* NpRh3Tl3S8 (R-3m): DFT-r2SCAN abs(m_spin) on Np (SOC) 2.69 Bohr magnetons, total spin moment (SOC included) 2.83 μB per formula unit
* Mn2Fr3O8 (R-3m): r2SCAN+U abs(m_spin) on Mn (SOC) 0.49 Bohr magnetons, total spin moment (SOC included) 1.00 μB per formula unit
* Pu3AgRb4S8 (R-3m): r2SCAN+rVV10 abs(m_spin) on Pu (SOC) 4.08 Bohr magnetons, total spin moment (SOC included) 12.54 μB per formula unit
* K4Pa3USe8 (R-3m): r2SCAN+rVV10 abs(m_spin) on Pa (SOC) 1.25 Bohr magnetons, abs(m_spin) on U (SOC) 2.52 Bohr magnetons
* MgEuRb2Sb2 (P-4m2): r2SCAN+rVV10 abs(m_spin) on Eu (SOC) 6.83 Bohr magnetons
* Pu2NI3 (C2/m): r2SCAN+rVV10 abs(m_spin) on N (SOC) 0.20 Bohr magnetons, total spin moment (SOC included) 9.71 μB per formula unit
* Cs2NiPuO6 (C2/m): r2SCAN+U abs(m_spin) on Ni (SOC) 1.03 Bohr magnetons, abs(m_spin) on Pu (SOC) 1.14 Bohr magnetons, total spin moment (SOC included) 1.98 μB per formula unit
* Ba2NiTeO6 (Fm-3m): r2SCAN+U abs(m_spin) on Ni (SOC) 1.73 Bohr magnetons
* NiPuF6 (R-3): r2SCAN+U abs(m_spin) on Ni (SOC) 1.75 Bohr magnetons, abs(m_spin) on Pu (SOC) 3.34 Bohr magnetons, total spin moment (SOC included) 1.84 μB per formula unit
* Gd2GePo (R-3m): r2SCAN+rVV10 abs(m_spin) on Gd (SOC) 7.04 Bohr magnetons
* VBi3Tl3S8 (R-3m): r2SCAN+rVV10 abs(m_spin) on V (SOC) 1.47 Bohr magnetons, total spin moment (SOC included) 0.98 μB per formula unit
* Zr3Au4Zn2 (C2/m): DFT-r2SCAN abs(m_spin) on Zr (SOC) 0.13 Bohr magnetons
* PaMnCd2O6 (P-1): r2SCAN+U abs(m_spin) on Mn (SOC) 3.38 Bohr magnetons
* NpU2Cs3Se9 (P-3m1): r2SCAN+rVV10 abs(m_spin) on U (SOC) 0.98 Bohr magnetons, abs(m_spin) on Np (SOC) 2.79 Bohr magnetons, abs(m_spin) on Se (SOC) 0.13 Bohr magnetons, total spin moment (SOC included) 3.76 μB per formula unit
* W2V4Ti (P1): DFT-r2SCAN abs(m_spin) on Ti (SOC) 0.21 Bohr magnetons
* Ir2RhCo (Cm): DFT-r2SCAN abs(m_spin) on Co (SOC) 1.98 Bohr magnetons
* PtNiCa2O6 (P2_1/c): r2SCAN+U abs(m_spin) on Ni (SOC) 1.56 Bohr magnetons, abs(m_spin) on Pt (SOC) 0.36 Bohr magnetons, abs(m_spin) on O (SOC) 0.11 Bohr magnetons, total spin moment (SOC included) 0.43 μB per formula unit
* RhBa6I3Br2 (C2/m): r2SCAN+rVV10 abs(m_spin) on Rh (SOC) 0.24 Bohr magnetons
* PuKRb2Br6 (P2_1/c): r2SCAN+rVV10 abs(m_spin) on Pu (SOC) 4.63 Bohr magnetons, total spin moment (SOC included) 4.85 μB per formula unit
* CrMgPbCl6 (Cc): r2SCAN+U+rVV10 abs(m_spin) on Cr (SOC) 3.45 Bohr magnetons, total spin moment (SOC included) 4.00 μB per formula unit
* AmCs3O2Cl4 (C2/c): r2SCAN+rVV10 abs(m_spin) on Am (SOC) 3.25 Bohr magnetons, abs(m_spin) on O (SOC) 0.17 Bohr magnetons, total spin moment (SOC included) 3.86 μB per formula unit
* Rb2Pu2F7 (Cmmm): r2SCAN+U abs(m_spin) on Pu (SOC) 4.65 Bohr magnetons, total spin moment (SOC included) 10.71 μB per formula unit
* K4PaU3Se8 (R-3m): r2SCAN+rVV10 abs(m_spin) on Pa (SOC) 1.17 Bohr magnetons, abs(m_spin) on U (SOC) 2.51 Bohr magnetons, total spin moment (SOC included) 10.59 μB per formula unit
* Pt6WMg (P4/mmm): DFT-r2SCAN abs(m_spin) on W (SOC) 0.00 Bohr magnetons
* YbBrCl2 (C2/m): r2SCAN+rVV10 abs(m_spin) on Yb (SOC) 0.77 Bohr magnetons
* Ir3Fe2 (R-3m): DFT-r2SCAN abs(m_spin) on Fe (SOC) 3.06 Bohr magnetons
* TiCe2Tl2S6 (C2/m): r2SCAN+rVV10 abs(m_spin) on Ce (SOC) 0.95 Bohr magnetons
* PuPO (Cmcm): DFT-r2SCAN abs(m_spin) on Pu (SOC) 3.97 Bohr magnetons, total spin moment (SOC included) 4.52 μB per formula unit
* RuHfBaO6 (P312): DFT-r2SCAN abs(m_spin) on Ru (SOC) 1.05 Bohr magnetons, total spin moment (SOC included) 1.99 μB per formula unit
* Co2ZnPbF8 (P2/m): r2SCAN+U abs(m_spin) on Co (SOC) 2.63 Bohr magnetons
* TaMoFe4 (F-43m): DFT-r2SCAN abs(m_spin) on Ta (SOC) 0.25 Bohr magnetons, abs(m_spin) on Mo (SOC) 0.45 Bohr magnetons, abs(m_spin) on Fe (SOC) 2.53 Bohr magnetons, total spin moment (SOC included) 9.77 μB per formula unit
* TiPuTlCl6 (C2/c): r2SCAN+U+rVV10 abs(m_spin) on Pu (SOC) 4.61 Bohr magnetons, abs(m_spin) on Ti (SOC) 1.50 Bohr magnetons, total spin moment (SOC included) 6.85 μB per formula unit